Computed values

Task: estimate the PBEsol+DMFT result for Cu3Au-type Ni3Pt.
Answer: max. long-lived d moment (PM state) 0.302 μB, instantaneous d-shell moment (maximum over sites) 1.053 μB and mass enhancement factor 1.945

Q: What does PBEsol+DMFT give for In2NiDy (space group #63)?
A: The max. long-lived d moment (PM state) is 0.032 μB, the instantaneous d-shell moment (maximum over sites) is 0.983 μB and the mass enhancement factor is 1.068.

Task: estimate the PBEsol+DMFT result for cadmium at the tin position (Cd(Sn)) in SnCo2Mn (space group #225) (25% Cd-doped).
Answer: max. long-lived d moment (PM state) 3.511 μB and instantaneous d-shell moment (maximum over sites) 3.668 μB

Task: estimate the PBEsol+DMFT result for Al6CoRuFe4 (space group #65).
Answer: max. long-lived d moment (PM state) 1.274 μB, instantaneous d-shell moment (maximum over sites) 2.014 μB and mass enhancement factor 2.316

Task: estimate the PBEsol+DMFT result for MnCu2SiSe4 (space group #121).
Answer: max. long-lived d moment (PM state) 4.805 μB and instantaneous d-shell moment (maximum over sites) 4.827 μB

Task: estimate the PBEsol+DMFT result for aluminum at the silicon position (Al(Si)) in Ga2Fe5Si (space group #139) (1 in every 4 substituted).
Answer: max. long-lived d moment (PM state) 2.088 μB and instantaneous d-shell moment (maximum over sites) 2.436 μB

Task: estimate the PBEsol+DMFT result for GaTiF6 (space group #148).
Answer: max. long-lived d moment (PM state) 0.985 μB and instantaneous d-shell moment (maximum over sites) 1.193 μB

Task: estimate the PBEsol+DMFT result for ruthenium at the iron position (Ru(Fe)) in Al2Fe (space group #123) (1 in every 8 substituted).
Answer: max. long-lived d moment (PM state) 0.884 μB and instantaneous d-shell moment (maximum over sites) 1.819 μB

Task: estimate the PBEsol+DMFT result for Cu2Cr4CN (space group #25).
Answer: max. long-lived d moment (PM state) 0.853 μB, instantaneous d-shell moment (maximum over sites) 2.252 μB and mass enhancement factor 1.594

Task: estimate the PBEsol+DMFT result for a neutral Ta vacancy in TaCo2Ni (space group P4/mmm) (32-atom cell).
Answer: max. long-lived d moment (PM state) 0.439 μB and instantaneous d-shell moment (maximum over sites) 1.494 μB

Task: estimate the PBEsol+DMFT result for O substituting for N (site 3 of 3) in Ti4CrN5 (space group R-3m) (6.67% O).
Answer: max. long-lived d moment (PM state) 2.278 μB and instantaneous d-shell moment (maximum over sites) 2.671 μB

Q: What does PBEsol+DMFT give for arsenic at the silicon position (As(Si)) in CuCo2Si2 (space group #127) (1 in every 12 substituted)?
A: The max. long-lived d moment (PM state) is 0.089 μB and the instantaneous d-shell moment (maximum over sites) is 1.315 μB.